crystal  system  functional  remark  ΔEr for non-interacting reactants going to non-interacting products [eV]
hydroxylated (-111) surface of monoclinic ZrO2, with 4.5 bridging OH groups per nm²  reaction [C4H9S]* + Ru(EtCp)2 → EtCp* + [C4H9S]Ru(EtCp) (Ru(EtCp)2 = bis(ethylcyclopentadienyl)ruthenium) at a full inhibitor layer of butanethiol (bound by BuSH + OH* → C4H9S* + H2O; 3.0 per nm²), surface cell area 1.33 nm²  ωB97M-V//r2SCAN+rVV10  not checked against measurements  3.42